Calculated properties

MgCd2SSe2 [Imm2], -3.6% biaxial strain in the (001) plane by LDA (remark: doubtful; without LO-TO splitting) → top optical phonon 360 cm-1